Simulation summary

LiScTi₂O₆ [R3, No. 146] / DD-RSH-CAM / computed smallest valence-to-conduction band gap at the same k-point 6.161 eV